| compound | symmetry | case | theory | remark | ionization energy [eV] |
|---|---|---|---|---|---|
| Hf5S5Se3Te2 | Cm, no. 8 | 2D sheet, 2 layers | rVV10 | doubtful | 5.14 |